Calculated properties

With r2SCAN, we obtain for Bi3W2SbO12 in P1 a ρ of 8.69 g cm⁻³, an energy relative to the most stable decomposition products of 8 meV atom⁻¹ and an atomisation energy per atom of 5.13 eV per atom.